{"compound": "BaNa2NI", "space_group": "P4/mmm", "method": "PET-OMat-S (machine-learned potential)", "G_H [GPa]": 19.01, "E_Hill [GPa]": 45.71, "c11 [GPa]": 45.30, "c12 [GPa]": 21.29, "c13 [GPa]": 10.91, "c33 [GPa]": 53.25}